Calculated properties

At the DD-r²SCAN + one-dimensional multiphonon theory with HSE06 coupling level, the P(Al) defect in 2H-AlN (net spin moment: 1 μB for charge +1, 0 μB for charge 0, metastable defect configuration for charge +1) (remark: one charge is never the lowest (negative U); such values missed their lab check badly, and real capture can be far faster) shows a direct nonradiative multiphonon electron capture cross section at T = 300 K, initial charge state +1 of 3.7e-15 cm².
According to r²SCAN + one-dimensional multiphonon theory with HSE06 coupling, V(C)–F(C) in 4H-SiC [P63mc, No. 186] (C(k) and C(k) sites, total magnetization 1 μ_B (q = 0) and 0 μ_B (q = -1)) (remark: the carrier changes its orbital on the way; one vibration describes it poorly; from an extrapolated curve; other routes probably dominate; such values missed their lab check badly, and real capture can be far faster) has a direct nonradiative multiphonon hole capture cross section at T = 300 K, initial charge state -1 of 2.3e-16 cm².
According to r²SCAN + one-dimensional multiphonon theory with HSE06 coupling, the O(Si) defect in diamond cubic Si [Fd-3m, No. 227] (spin-polarized, total moment 1 μB at charge state +1 and 0 μB at charge state 0) (remark: it has rearranged away from the named sites; a lower electronic state was found; one charge would lose its carrier to a band; such values missed their lab check badly, and real capture can be far faster) has a direct nonradiative multiphonon hole capture cross section at T = 300 K, initial charge state 0 of 7.9e-18 cm².
At the r²SCAN + one-dimensional multiphonon theory with HSE06 coupling level, V(N)–C(Si) in beta-Si3N4 [P63/m, No. 176] (3-fold Si-coordinated N site, mean distance 1.74 Å, total magnetic moment 1 μB for q = 0 and 0 μB for q = -1, metastable configuration for q = 0) (remark: such values missed their lab check badly, and real capture can be far faster) shows a direct nonradiative multiphonon electron capture cross section at T = 300 K, initial charge state 0 of 3.4e-17 cm².